## freestanding (010)-oriented antipolar Pbca HfO2 thin film with a thickness of 6 cation layers, 10.0 × 5.2 × 5.0 Å cell setting, +1.5% equibiaxial strain, adsorbate-free
PBEsol on r2SCAN+rVV10 geometries results
remark: not checked against measurements
surface formation energy (mean of both faces, relative to the equally strained crystal): 1.64 J m⁻²
energy relative to the unstrained bulk monoclinic (P21/c) phase: 503.4 meV per cation
energy of the bulk counterpart under the same strain above the strain-free bulk P21/c phase: 60.6 meV per cation
magnitude of the vacuum-level step across the film: 0.00 eV